- hexagonal MgNiP (P-6m2): PBEsol (remark: without LO-TO splitting) ω_max(Γ) 412 cm⁻¹